With DFT-PBE, we obtain for Na7W [#200] an energy of mixing from Na and W in the Pm-3n structure of 813.5 meV/atom.